Compound & System & Method & Remark & Ti 2p3/2 chemical shift referenced to the substrate's own Ti 2p3/2 line [eV] \\
\hline
bare C54-TiSi2(001) & surface Ti atom (bonded to 8 Si, and to C of the adsorbate; level with the adsorbate-free surface's top heavy atom) beside reacted GaEt3 (split into C4H10Ga (on Si and Ti) and C2H5 (on Si and Ti)), coverage 0.64 per nm² & RPBE ΔSCF on r2SCAN+rVV10 geometries & its lab check passed, but had no case like this; the thin slab distorts; the surface is metastable, as it has a lower form; other products may be lower & 0.36 \\
bare TiN(100) & surface Ti atom (bonded to 5 N, and to N of the adsorbate; level with the adsorbate-free surface's top heavy atom; one of 2 alike) beside intact adsorbed Zr(NMe2)4, coverage 0.86 per nm² & RPBE ΔSCF on r2SCAN+rVV10 geometries & its lab check passed, but had no case like this & 0.14 \\